| Compound | Case | Functional | Remark | Result |
|---|---|---|---|---|
| the reaction CH3OH* + F* → CH3O* + HF* on Mo(110) precovered with 7.1 F per nm² | 1.12 nm² cell | optB88-vdW//rev-vdW-DF2 | not checked against measurements; the layer rearranges into a higher form than its reference, and a lower one may exist; an adsorbed state may be short-lived | reaction energy at infinite separation of the adsorbed species 0.07 eV |
| otherwise clean Si(001)-(2×1) with one subsurface Ge atom directly below the reaction site | reaction SiH2Cl* → SiHCl* + H* (decomposition of an adsorbed fragment; the group's H moves to a surface Si atom that is three or more bonds from its site, and its Si atom bonds to a surface Si atom that is two bonds from its site) at the two atoms of one dimer (Si-SiH2Cl and Si-Cl), 2.36 nm² slab cell | r²SCAN+rVV10 | not checked against measurements; a bare dimer is flat rather than buckled in some state | reaction energy, E(products) − E(reactants) -0.72 eV; best-site reaction energy to the product, among the sites sampled -0.94 eV |
| the reaction NiCp2* → Ni(Cp)* + (Cp)* on Si-terminated NiSi2(111) | - | optB88-vdW//rev-vdW-DF2 | this method puts whole depositions too far uphill | reaction energy at infinite separation of the adsorbed species -1.89 eV |
| reaction CN* → C* + N* on Si-terminated ZrSi2(021) (axes c < a < b) | - | rev-vdW-DF2 | not checked against measurements | reaction energy at infinite separation of the adsorbed species -0.91 eV |
| Langmuir–Hinshelwood step cyclo[C(CH2)CHCHCHCH](a) + O(a) → cyclo[C(CH)CHCHCHCH](a) + OH(a) over Ir(111) | - | RPBE//rev-vdW-DF2 | not checked against measurements | reaction energy at infinite separation of the adsorbed species 0.87 eV |
| amorphous Si3N4 with 4.3 NH2 and 4.3 NH per nm² | reaction C6H4N3* + H2O → benzotriazole + OH* at a full inhibitor layer of benzotriazole (bound by benzotriazole + NH2* → C6H4N3* + NH3; 3.4 per nm²), 1.16 nm² cell | r²SCAN+rVV10 | this method missed its lab check on layers' densities and losses; its edge-sharing tetrahedra may be unusually reactive; one patch of a glass that a learned potential made; the slab has a lower form | ΔE_rxn (separated reactants → adsorbed products) -0.77 eV; ΔE, separated reactants → separated products -0.33 eV; energy required to desorb the gaseous product 0.44 eV |
| splitting of Ti(C6H6)(NH2)* into Ti(C6H6)* + NH2* on the mixed nitrogen/titanium-terminated TiN(100) surface | - | r²SCAN+rVV10//rev-vdW-DF2 | this method puts whole depositions too far uphill | reaction energy at infinite separation of the adsorbed species 1.43 eV |
| methylated amorphous SiO2 (a model of SiOCH), with 2.8 Si-CH3 and 1.4 OH per nm² | reaction OH* + Hhfac → hfac* + H2O (Hhfac = hexafluoroacetylacetone (enol)), 1.45 nm² cell | r²SCAN+rVV10 | not checked against measurements; one patch of a glass that a learned potential made; the slab may have a lower form | ΔE_rxn (separated reactants → adsorbed products) -0.07 eV; ΔE, separated reactants → separated products 0.18 eV; energy required to desorb the gaseous product 0.25 eV |